With HSE06, we obtain for orthogersdorffite (nickel sulfarsenide) an electronic density of states near the Fermi level (within about 0.4 eV) of 0.425 states/eV per atom.
Calculations on the (010) surface of CsPbAs (R3m) (6.5 Å film) with HSE06 yield a ⟨d<sub>NN</sub>⟩ of 2.968 Å, a distance between the top and bottom atomic planes of the slab of 5.742 Å and a minimum interatomic distance of 2.681 Å.
Calculations on a (100)-oriented slab of Fe<sub>2</sub>Pd<sub>3</sub>Ni (about 12 Å thick ({112} on the underlying tetragonal axes), with Mn for the outermost Fe) with r2SCAN yield a net magnetic moment μ of 1.51 Bohr magnetons per atom.
With PBEsol, we obtain for Ti3Al (Pm-3n) an electronic density of states near the Fermi level (within about 0.4 eV) of 1.407 states/eV per atom.
With HSE06, we obtain for a neutral Ni-on-Al antisite (site 3 of 3) in Ni4AuAl3 (P4/mmm) (32-atom cell, from the pure elements) (remark: doubtful: it includes the strain energy of another functional's geometry) an E<sub>f</sub> of 1.67 eV.
With PET-OMat-S (machine-learned potential), we obtain for Ru<sub>Cu</sub> in B2 PdCu (Pm-3m) (1 in 16) a substitution energy of 1.41 eV.
Calculations on the (100) surface of ZnO (Pnma) (19.8 Å film) with HSE06 yield a calculated smallest valence-to-conduction band gap at the same k-point of 2.544 eV. In experiments on bulk ZnO (wurtzite, P63mc), the band gap is 3.2 eV.
Calculations on a (001) film of Y2O3 (about 13 Å thick, with Sc for the outermost Y) with r2SCAN yield an E<sub>vac</sub> − E<sub>CBM</sub> of 1.87 eV.
Calculations on the (010) facet of Mg<sub>4</sub>La<sub>2</sub>PtCu (Amm2) (8.7 Å film) with mBEEF (remark: doubtful) yield an electronic density of states near the Fermi level (within about 0.2 eV) of 0.664 states/eV per atom.
With optPBE-vdW, we obtain for the (110) facet of YSc<sub>2</sub>Ni<sub>3</sub> (P4/mmm) (4.5 Å film) a work function φ of 3.23 eV.
With HSE06, we obtain for the (001) facet of TiVGe (I4/mmm) (13.8 Å film) a calculated band-gap energy of 0.00 eV.
With PBEsol, we obtain for the (110) facet of Pt<sub>3</sub>Ni<sub>5</sub> (P4/mmm) (3.8 Å film) a ⟨d<sub>NN</sub>⟩ of 2.415 Å, a distance between the top and bottom atomic planes of the slab of 1.898 Å and a minimum interatomic distance of 2.322 Å.